Simulation summary

- F-43m phase of InAs with Sc-for-In substitution at 6.25% of the In positions (doping level 1.1×10²¹ cm⁻³), periodic array of neutral dopants, at the undoped r2SCAN+rVV10 lattice, no spin-orbit coupling: LAK on r²SCAN geometries (remark: not checked against measurements) average energy of the resonant Sc d level in the conduction band (VBM = 0) 2.59 eV, Sc d-band minimum in the conduction band (relative to EV) 1.99 eV, energy above the valence band edge of the top of the Sc d level in the conduction band 3.96 eV, occupied fraction of the conduction-band scandium d level 0.0 %, fraction of the conduction-band Sc d level localized on Sc 47 %
- β-Ga2O3 (C2/m) with Sc on 8.33% of the Ga sites (3.2×10²¹ cm⁻³), periodic array of neutral dopants, site beside 6 O, at the undoped r2SCAN lattice, no spin-orbit coupling: HSE06 on r²SCAN geometries (remark: not checked against measurements) average energy of the resonant Sc d level in the conduction band (VBM = 0) 7.40 eV, Sc d-band minimum in the conduction band (relative to EV) 7.11 eV, energy above the valence band edge of the top of the Sc d level in the conduction band 7.86 eV, occupied fraction of the conduction-band scandium d level 0.0 %, fraction of the conduction-band Sc d level localized on Sc 73 %
- InGaZnO4 (R3m) with Sc on 25% of the Ga sites (3.1×10²¹ cm⁻³), crystal with Ga and Zn in separate layers, periodic array of neutral dopants, at the undoped r2SCAN lattice, no spin-orbit coupling: TASK on r²SCAN geometries (remark: not checked against measurements) average energy of the resonant Sc d level in the conduction band (VBM = 0) 6.10 eV, Sc d-band minimum in the conduction band (relative to EV) 5.75 eV, energy above the valence band edge of the top of the Sc d level in the conduction band 6.48 eV, occupied fraction of the conduction-band scandium d level 0.0 %, fraction of the conduction-band Sc d level localized on Sc 72 %